At the DFT (PBEsol) level, tetragonal Nb₂Sb₃Ta [I4₁md] (remark: without LO-TO splitting) shows an ω_max(Γ) of 244 cm-1.
According to PET-OMat-S (machine-learned potential), tetragonal NiRu₂W [I4/mmm] has a lowest optical-branch frequency at the BZ center (negative for an imaginary mode) of 126.8 cm-1.
According to DFT-LDA, ReFeNi [P3m1] (remark: not the ground state) has a DOS within ~0.2 eV of EF of 1.188 states/eV per atom, a Fermi velocity averaged over the Fermi surface of 3.082 10⁵ m/s and a highest spin moment of any atom of 0.000 μ_B.
According to HSE06 hybrid DFT, orthorhombic NiRuY₂Zn [Imm2] (+2% biaxial (001) strain at constant perpendicular cell length) has a DOS within ~0.2 eV of EF of 0.476 states/eV per atom, a strain-induced change in total energy of 10.56 meV atom⁻¹ and an average in-plane normal stress (+ tensile, − compressive) of 4.092 GPa.
At the PET-MAD-S 1.6 (machine-learned potential) level, orthorhombic LaO₄Ta (under biaxial strain of +3% in the (100) plane) shows a lowest optical-branch frequency at the BZ center (negative for an imaginary mode) of 65.52 cm-1.
According to HSE06 hybrid DFT, orthorhombic ordered Hf₀.₅Zr₀.₅Au [Pmmm] has a compression modulus of 139 GPa.
At the r2SCAN meta-GGA level, rhombohedral O₆SbScZn₂ [R3] (+3.6% [0001] uniaxial strain, lateral dimensions fixed) shows a theoretical band gap of 3.09 eV.
According to HSE06 hybrid DFT, orthorhombic NiRu₂Sc₃ [Cmmm] has a theoretical band gap of 0.00 eV.
According to OFR2, orthorhombic AgGaSSe [I2₁2₁2₁] has a cell volume per atom of 22.6 Å³/atom.
According to WC, monoclinic Al₂GaIn₂N₅ [Cm] (remark: doubtful: it includes the strain energy of another functional's geometry) has an alloy formation enthalpy from the Imm2 parent compounds Ga₃Al₂N₅ and In₃Al₂N₅ of 7.828 meV atom⁻¹.
At the r2SCAN meta-GGA level, tetragonal AsIn₅P₂Sb₂ [I4̄m2] shows a formation energy from the elements of -0.29 eV/atom.
According to HSE06 hybrid DFT, cubic Co₃Ni [Pm3̄m] (at a pressure of 4.5 GPa) (remark: without LO-TO splitting) has an ω_max(Γ) of 304 cm-1.